{"formula": "ordered Sc₀.₅Ga₀.₅N", "sg": "Imma", "xc": "PW91", "remark": "doubtful: it includes the strain energy of another functional's geometry", "energy difference ΔE with respect to the Fd-3m ordered configuration [meV atom⁻¹]": 15.71}
{"formula": "LiZn", "sg": "P42/mmc", "xc": "MACE-MPA-0 (machine-learned potential)", "energy difference ΔE with respect to the Fd-3m ordered configuration [meV atom⁻¹]": 41.92}